Calculated properties

free pair of neutral cadmium and indium atoms, lowest electronic state found, relative to the separate atoms; scalar-relativistic CCSD(T) (remark: not checked against measurements); V(r = 0.9 Å): 419.2 eV; V(r = 1 Å): 272.7 eV; V(r = 1.2 Å): 117.8 eV; V(r = 1.3 Å): 76.30 eV; V(r = 1.4 Å): 49.74 eV; V(r = 1.5 Å): 32.76 eV
free pair of neutral hydrogen and tin atoms, lowest electronic state found, relative to the separate atoms; scalar-relativistic LDA (remark: not checked against measurements); V(r = 0.6 Å): 66.88 eV; V(r = 0.7 Å): 40.60 eV; V(r = 0.8 Å): 24.96 eV; V(r = 0.9 Å): 14.96 eV; V(r = 1 Å): 8.416 eV; V(r = 1.1 Å): 4.097 eV
free pair of neutral lithium and lutetium atoms, lowest electronic state found, relative to the separate atoms; scalar-relativistic r2SCAN (remark: not checked against measurements); V(r = 0.9 Å): 49.27 eV; V(r = 1 Å): 32.27 eV; V(r = 1.1 Å): 21.27 eV; V(r = 1.2 Å): 14.15 eV; V(r = 1.3 Å): 9.546 eV; V(r = 1.4 Å): 6.543 eV
free pair of neutral manganese and ruthenium atoms, lowest electronic state found, relative to the separate atoms; scalar-relativistic r2SCAN (remark: not checked against measurements); V(r = 0.25 Å): 11166.7 eV; V(r = 0.3 Å): 7236.8 eV; V(r = 0.35 Å): 4843.9 eV; V(r = 0.4 Å): 3376.7 eV; V(r = 0.45 Å): 2414.9 eV; V(r = 0.5 Å): 1769.8 eV
free pair of neutral vanadium and platinum atoms, lowest electronic state found, relative to the separate atoms; scalar-relativistic MP2 (remark: not checked against measurements; lacks spin-orbit coupling, which matters here); V(r = 1 Å): 140.0 eV; V(r = 1.1 Å): 83.35 eV; V(r = 1.2 Å): 48.78 eV; V(r = 1.3 Å): 26.97 eV; V(r = 2 Å): -3.812 eV
free pair of neutral manganese and krypton atoms, lowest electronic state found, relative to the separate atoms; scalar-relativistic LDA (remark: not checked against measurements); V(r = 1.2 Å): 48.18 eV; V(r = 1.3 Å): 31.76 eV; V(r = 1.4 Å): 21.12 eV; V(r = 1.5 Å): 14.05 eV; V(r = 1.6 Å): 9.390 eV; V(r = 1.8 Å): 4.303 eV
free pair of neutral cobalt and ruthenium atoms, lowest electronic state found, relative to the separate atoms; scalar-relativistic MP2 (remark: not checked against measurements; less sure, as one determinant describes the pair poorly; far from CCSD(T), as second order isn't enough); V(r = 1.4 Å): 6.055 eV; V(r = 1.6 Å): -0.633 eV; V(r = 1.8 Å): -6.713 eV
free pair of neutral boron and osmium atoms, lowest electronic state found, relative to the separate atoms; scalar-relativistic Hartree-Fock (remark: not checked against measurements); V(r = 0.5 Å): 592.2 eV; V(r = 0.6 Å): 331.7 eV
an isolated pair of neutral N and S atoms, lowest electronic state found, relative to the separate atoms; scalar-relativistic LDA (remark: not checked against measurements); V(r = 0.8 Å): 64.66 eV; V(r = 0.9 Å): 32.84 eV; V(r = 1 Å): 14.17 eV; V(r = 1.1 Å): 3.588 eV; V(r = 1.2 Å): -2.153 eV; V(r = 1.3 Å): -5.039 eV
free pair of neutral nitrogen and mercury atoms, lowest electronic state found, relative to the separate atoms; scalar-relativistic CCSD(T) (remark: not checked against measurements); V(r = 1.1 Å): 39.27 eV; V(r = 1.2 Å): 24.51 eV; V(r = 1.3 Å): 15.26 eV; V(r = 1.4 Å): 9.478 eV; V(r = 1.5 Å): 5.944 eV; V(r = 1.6 Å): 3.800 eV
free pair of neutral palladium and tantalum atoms, lowest electronic state found, relative to the separate atoms; scalar-relativistic ωB97M-V (remark: not checked against measurements; lacks spin-orbit coupling, which matters here); V(r = 1.1 Å): 141.5 eV; V(r = 1.2 Å): 87.02 eV; V(r = 1.3 Å): 53.05 eV; V(r = 1.4 Å): 31.81 eV; V(r = 1.5 Å): 18.56 eV; V(r = 1.6 Å): 10.33 eV
free pair of neutral hydrogen and lithium atoms, lowest electronic state found, relative to the separate atoms; scalar-relativistic LDA (remark: not checked against measurements); V(r = 0.05 Å): 692.8 eV; V(r = 0.07 Å): 452.4 eV; V(r = 0.1 Å): 277.7 eV; V(r = 0.125 Å): 200.1 eV; V(r = 0.15 Å): 151.1 eV; V(r = 0.2 Å): 94.79 eV
free pair of neutral cesium and bismuth atoms, lowest electronic state found, relative to the separate atoms; scalar-relativistic LDA (remark: not checked against measurements; lacks spin-orbit coupling, which matters here); V(r = 1.2 Å): 175.5 eV; V(r = 1.3 Å): 120.3 eV; V(r = 1.4 Å): 83.57 eV; V(r = 1.5 Å): 58.40 eV; V(r = 1.6 Å): 40.81 eV; V(r = 1.8 Å): 19.56 eV
free pair of neutral boron and rubidium atoms, lowest electronic state found, relative to the separate atoms; scalar-relativistic MP2 (remark: not checked against measurements); V(r = 0.4 Å): 811.2 eV; V(r = 0.45 Å): 590.1 eV; V(r = 0.5 Å): 439.6 eV; V(r = 0.6 Å): 261.3 eV; V(r = 0.7 Å): 165.8 eV; V(r = 0.8 Å): 107.9 eV
free pair of neutral manganese and bismuth atoms, lowest electronic state found, relative to the separate atoms; scalar-relativistic MP2 (remark: not checked against measurements); V(r = 0.45 Å): 3640.9 eV; V(r = 0.5 Å): 2645.1 eV; V(r = 0.6 Å): 1435.5 eV; V(r = 0.7 Å): 811.3 eV; V(r = 0.8 Å): 485.4 eV; V(r = 0.9 Å): 304.9 eV
free pair of neutral iron and hafnium atoms, lowest electronic state found, relative to the separate atoms; scalar-relativistic PBE0 (remark: not checked against measurements; lacks spin-orbit coupling, which matters here); V(r = 1.6 Å): 1.508 eV; V(r = 1.8 Å): -0.545 eV
free pair of neutral carbon and lead atoms, lowest electronic state found, relative to the separate atoms; scalar-relativistic MP2 (remark: not checked against measurements; lacks spin-orbit coupling, which matters here); V(r = 1.4 Å): 6.219 eV; V(r = 1.5 Å): 2.369 eV; V(r = 1.6 Å): 0.044 eV; V(r = 1.8 Å): -1.969 eV; V(r = 2 Å): -2.251 eV
free pair of neutral zirconium and ruthenium atoms, lowest electronic state found, relative to the separate atoms; scalar-relativistic LDA (remark: not checked against measurements); V(r = 0.7 Å): 851.4 eV; V(r = 0.8 Å): 508.2 eV; V(r = 0.9 Å): 297.8 eV; V(r = 1 Å): 173.6 eV; V(r = 1.1 Å): 100.6 eV; V(r = 1.2 Å): 56.72 eV
free pair of neutral cadmium and xenon atoms, lowest electronic state found, relative to the separate atoms; scalar-relativistic ωB97M-V (remark: not checked against measurements); V(r = 1.4 Å): 58.07 eV; V(r = 1.5 Å): 40.32 eV; V(r = 1.6 Å): 28.36 eV; V(r = 1.8 Å): 14.47 eV; V(r = 2 Å): 7.653 eV; V(r = 2.2 Å): 4.192 eV
free pair of neutral strontium and lutetium atoms, lowest electronic state found, relative to the separate atoms; scalar-relativistic PBE0 (remark: not checked against measurements); V(r = 0.8 Å): 557.6 eV; V(r = 0.9 Å): 346.7 eV; V(r = 1 Å): 220.6 eV; V(r = 1.1 Å): 143.6 eV; V(r = 1.2 Å): 95.12 eV; V(r = 1.3 Å): 64.18 eV
isolated neutral Fe–Fe atom pair, lowest electronic state found, relative to the separate atoms; scalar-relativistic r2SCAN (remark: not checked against measurements); V(r = 1.2 Å): 16.92 eV; V(r = 1.3 Å): 9.499 eV; V(r = 1.4 Å): 4.858 eV; V(r = 1.5 Å): 2.161 eV; V(r = 1.6 Å): 0.743 eV; V(r = 1.8 Å): -0.991 eV
free pair of neutral neon and niobium atoms, lowest electronic state found, relative to the separate atoms; scalar-relativistic r2SCAN (remark: not checked against measurements); V(r = 1.1 Å): 45.00 eV; V(r = 1.2 Å): 30.42 eV; V(r = 1.3 Å): 20.32 eV; V(r = 1.4 Å): 13.33 eV; V(r = 1.5 Å): 8.466 eV; V(r = 1.6 Å): 5.300 eV
free pair of neutral fluorine and molybdenum atoms, lowest electronic state found, relative to the separate atoms; scalar-relativistic LDA (remark: not checked against measurements); V(r = 0.5 Å): 761.3 eV; V(r = 0.6 Å): 420.5 eV; V(r = 0.7 Å): 230.5 eV; V(r = 0.8 Å): 129.0 eV; V(r = 0.9 Å): 73.99 eV; V(r = 1 Å): 42.85 eV
an isolated pair of neutral Cr and W atoms, lowest electronic state found, relative to the separate atoms; scalar-relativistic LDA (remark: not checked against measurements; lacks spin-orbit coupling, which matters here); V(r = 1 Å): 116.2 eV; V(r = 1.1 Å): 64.98 eV; V(r = 1.2 Å): 34.45 eV; V(r = 1.3 Å): 16.25 eV; V(r = 1.4 Å): 5.679 eV; V(r = 1.5 Å): -0.186 eV